Simulation summary

Compound  Space group  System  Theory  Remark  Average nearest-neighbor distance [Å]  Film thickness (nucleus to nucleus) [Å]  Shortest interatomic distance d_min [Å]
BaFeO6I(11-20) surface  P312  7.9 Å thin film  DFT (r2SCAN)  not the ground state  1.905  6.956  1.674